First-principles data

We ran rev-vdW-DF2//r2SCAN+rVV10 on the reaction 1/2 Cl2(g) → Cl(surface) on Cl adsorbed on clean Pd(110), coverage 18.7 nm⁻² (A = 0.86 nm² per surface cell) (remark: r2SCAN+rVV10 missed its lab check; a rebuilt layer, which a real surface needn't reach; its electronic state is in doubt; r2SCAN+rVV10's magnetism here may be an artefact) and found that its mean ΔE_rxn from zero up to this coverage is -1.17 eV and its mean energy of reaction for raising the coverage from 14.0 per nm² to this value is -0.79 eV.
We ran r2SCAN+rVV10 on the Ta cluster of 5 atoms on the hydroxylated α-Al₂O₃(0001) surface, with 15.3 bridging OH per nm² (unreacted on the surface) (remark: this method missed its lab check; rests on an intact structure that is metastable against reacting with the surface; the flat form isn't level) and found that its energy of the heaped or upright form less the flat-lying form is -3.19 eV.